Simulation summary

Compound & Symmetry & Method & Energy of formation [eV per atom] & experiment \\
\hline
monoclinic Ba(N₃)₂ & P2₁/m & r²SCAN & -0.23 & formation enthalpy = -22.3 kJ/mol, or -0.033 eV/atom (298.15 K) \\